Crystal & Symmetry & experiment & Functional & Result \\
\hline
Na2S2 & Immm & Na2S2 (α, Na2O2 type, P-62m): density = 2.01 g/cm³ & r²SCAN & ρ$_{calc}$ 1.96 g/cc; energy above the lowest-energy combination of other phases 42 meV/atom; cohesive energy E$_{c}$ 2.98 eV/atom \\
rhombohedral Ni$_{3}$Cd$_{2}$S$_{2}$ & R-3m & - & r²SCAN & ρ$_{calc}$ 6.85 g/cc; energy above the lowest-energy combination of other phases 57 meV/atom; cohesive energy E$_{c}$ 3.55 eV/atom; DOS(E$_{F}$) 0.38 per eV per atom \\
CeP2Ru2 & I4/mmm, tetragonal & - & r²SCAN & ρ$_{calc}$ 8.31 g/cc; cohesive energy E$_{c}$ 5.78 eV/atom; DOS(E$_{F}$) 0.61 per eV per atom \\
orthorhombic Rb$_{7}$CaLu$_{6}$F$_{27}$ & Imm2 & - & r²SCAN & ρ$_{calc}$ 4.47 g/cc; energy above the lowest-energy combination of other phases 70 meV/atom; cohesive energy E$_{c}$ 5.25 eV/atom \\
orthorhombic K$_{2}$ZnPb & Cmcm & - & r²SCAN+rVV10 & ρ$_{calc}$ 4.12 g/cc; energy above the lowest-energy combination of other phases 8 meV/atom; cohesive energy E$_{c}$ 1.85 eV/atom \\
TlBiTe2 & R-3m & density = 8.06 g/cm³ & r²SCAN+rVV10 & ρ$_{calc}$ 8.00 g/cc; energy above the lowest-energy combination of other phases -36 meV/atom; cohesive energy E$_{c}$ 2.82 eV/atom \\
cubic AgSbS$_{2}$ & Fd-3m & AgSbS2 (phase not stated): density = 5.2 g/cm³ & r²SCAN+rVV10 & ρ$_{calc}$ 5.82 g/cc; energy above the lowest-energy combination of other phases 48 meV/atom; cohesive energy E$_{c}$ 3.24 eV/atom \\
rhombohedral Li$_{2}$SrCu$_{2}$As$_{2}$ & R-3m & - & PBEsol & ρ$_{calc}$ 5.20 g/cc; DOS(E$_{F}$) 0.17 per eV per atom \\
cubic NaLuRuH$_{6}$ & F-43m & - & r²SCAN & ρ$_{calc}$ 6.21 g/cc; energy above the lowest-energy combination of other phases -101 meV/atom; cohesive energy E$_{c}$ 3.42 eV/atom \\
orthorhombic NaAgO$_{2}$ & Pnma & - & r²SCAN+rVV10 & ρ$_{calc}$ 5.39 g/cc; cohesive energy E$_{c}$ 3.30 eV/atom \\
cubic BiRhS & P2$_{1}$3 & density = 9.88 g/cm³ (pyrite-type derivative, 298 K, X-ray density) & r²SCAN & ρ$_{calc}$ 9.67 g/cc; energy above the lowest-energy combination of other phases -69 meV/atom; cohesive energy E$_{c}$ 4.05 eV/atom \\
cubic UZr$_{3}$C$_{4}$ & Pm-3m & - & r²SCAN & ρ$_{calc}$ 8.45 g/cc; cohesive energy E$_{c}$ 7.41 eV/atom; DOS(E$_{F}$) 0.551 per eV per atom \\
beta-Si$_{3}$N$_{4}$ & P6$_{3}$/m & density = 3.2 g/cm³ (ceramic, hot-pressed, >95% Si3N4); Si3N4 (α, P31c): cohesive energy = 3993.2 kJ/mol & r²SCAN+rVV10 & ρ$_{calc}$ 3.21 g/cc; energy above the lowest-energy combination of other phases -519 meV/atom; cohesive energy E$_{c}$ 6.15 eV/atom \\
Be & P63/mmc & Be (hcp, P63/mmc): cohesive energy = 3.32 eV per atom (0 K); Be (hexagonal, P63/mmc): density = 1.82 g/cm³ (293 K) & r²SCAN+rVV10 & ρ$_{calc}$ 1.90 g/cc; energy above the lowest-energy combination of other phases 30 meV/atom; cohesive energy E$_{c}$ 3.86 eV/atom; DOS(E$_{F}$) 0.05 per eV per atom \\
orthorhombic IrO$_{2}$Cl & Cmcm & - & r²SCAN & ρ$_{calc}$ 6.30 g/cc; energy above the lowest-energy combination of other phases 145 meV/atom; cohesive energy E$_{c}$ 4.12 eV/atom; DOS(E$_{F}$) 0.63 per eV per atom \\
cubic Cs$_{3}$SbO$_{4}$ & I-43m & - & r²SCAN+rVV10 & ρ$_{calc}$ 4.87 g/cc; energy above the lowest-energy combination of other phases 105 meV/atom; cohesive energy E$_{c}$ 3.73 eV/atom \\
SrPdAsP & Amm2 & - & r²SCAN+rVV10 & ρ$_{calc}$ 5.49 g/cc; cohesive energy E$_{c}$ 4.17 eV/atom; DOS(E$_{F}$) 0.162 per eV per atom \\
orthorhombic K$_{2}$PdC$_{2}$ & Immm & - & r²SCAN & ρ$_{calc}$ 2.84 g/cc; energy above the lowest-energy combination of other phases 49 meV/atom; cohesive energy E$_{c}$ 4.22 eV/atom \\
tetragonal AgInGeSe$_{4}$ & I-4 & - & r²SCAN & ρ$_{calc}$ 5.15 g/cc; energy above the lowest-energy combination of other phases 10 meV/atom; cohesive energy E$_{c}$ 3.19 eV/atom \\
rhombohedral CsK$_{4}$Bi$_{2}$ & R-3m & - & r²SCAN+rVV10 & ρ$_{calc}$ 3.67 g/cc; energy above the lowest-energy combination of other phases 33 meV/atom; cohesive energy E$_{c}$ 1.86 eV/atom \\
hexagonal PrPt$_{6}$B$_{2}$ & P6/mmm & - & r²SCAN+rVV10 & ρ$_{calc}$ 14.82 g/cc; energy above the lowest-energy combination of other phases -53 meV/atom; DOS(E$_{F}$) 0.31 per eV per atom \\
SrLuOsH7 & P3m1 & - & r²SCAN & ρ$_{calc}$ 6.89 g/cc; energy above the lowest-energy combination of other phases 4 meV/atom; cohesive energy E$_{c}$ 3.66 eV/atom \\
rhombohedral Li$_{3}$GaF$_{6}$ & R3 & - & r²SCAN & ρ$_{calc}$ 3.53 g/cc; cohesive energy E$_{c}$ 4.38 eV/atom \\
Hg2Zn2TeSe3 & C2 & - & r²SCAN+rVV10 & ρ$_{calc}$ 6.95 g/cc; energy above the lowest-energy combination of other phases 47 meV/atom; cohesive energy E$_{c}$ 2.40 eV/atom \\
orthorhombic Na$_{2}$AuSb & Cmcm & - & r²SCAN & ρ$_{calc}$ 5.89 g/cc; energy above the lowest-energy combination of other phases -53 meV/atom \\
hexagonal Zr$_{5}$Sb$_{4}$ & P6$_{3}$/mcm & - & r²SCAN+rVV10 & ρ$_{calc}$ 7.90 g/cc; energy above the lowest-energy combination of other phases 44 meV/atom; cohesive energy E$_{c}$ 5.37 eV/atom; DOS(E$_{F}$) 0.69 per eV per atom \\
monoclinic Cs$_{2}$Ba$_{2}$CeO$_{5}$ & C2 & - & r²SCAN & ρ$_{calc}$ 5.65 g/cc; cohesive energy E$_{c}$ 4.94 eV/atom \\
tetragonal YCo$_{2}$B$_{2}$C & I4/mmm & - & PBEsol & ρ$_{calc}$ 6.39 g/cc; DOS(E$_{F}$) 0.62 per eV per atom \\
tetragonal Be$_{4}$PbAs$_{3}$ & P4/mmm & - & r²SCAN & ρ$_{calc}$ 5.79 g/cc; cohesive energy E$_{c}$ 3.38 eV/atom; DOS(E$_{F}$) 0.20 per eV per atom \\
Na2TlAs & Fm-3m & - & r²SCAN & ρ$_{calc}$ 5.71 g/cc; energy above the lowest-energy combination of other phases 50 meV/atom; cohesive energy E$_{c}$ 2.13 eV/atom \\
IrSeBr & F-43m & - & r²SCAN+rVV10 & ρ$_{calc}$ 8.03 g/cc; cohesive energy E$_{c}$ 4.25 eV/atom \\
hexagonal RbHg(CO$_{3}$)F & P-6 & - & r²SCAN & ρ$_{calc}$ 5.41 g/cc; energy above the lowest-energy combination of other phases -56 meV/atom; cohesive energy E$_{c}$ 4.21 eV/atom \\